First-principles data

According to r²SCAN+rVV10, a PrY₃S₆(101̄) slab (P2₁/m, monoclinic) has a surface formation energy of 0.95 J m⁻².
At the r²SCAN+rVV10 level, a Cd₄Te₃Se(001) slab (Pmm2, orthorhombic) shows a surface formation energy of 0.47 J m⁻².
According to r²SCAN, a TlSr₂BiO₆(311̄) slab (C2/m, monoclinic) has a surface formation energy of 0.92 J m⁻².
According to r²SCAN, an ErNi₂P₂(114) slab (I4/mmm, tetragonal) (non-spin-polarized) has a surface formation energy of 1.33 J m⁻².